DFT results

SiO2/Si(110), Si atom (bonded to 3 Si at 2.35 to 2.41 Å; 2.1 Å from the defect's centre; 3.0 Å into the Si from the interface) at a Si vacancy (charge -1; spin moment 1 μB; 4.8 Å into the Si from the interface) in a stack
functional: PBEsol ΔSCF on HSE06 geometries
remark: atoms' shifts narrowly missed their lab check; one small model of the interface; the frozen core made Si's shifts 12% too large in test molecules
initial-state term of the Si 2p XPS chemical shift, measured from the mean peak position within the Si layer of the defect-free model: -0.49 eV
Si 2p XPS shift, screening part (ref. average peak position inside defect-free silicon): -0.35 eV

gaseous VI3⁺, doublet, cation of: vanadium triiodide
functional: r2SCAN-D4//ωB97X-D3(BJ)
electronic energy of the quartet relative to the doublet: 1.09 eV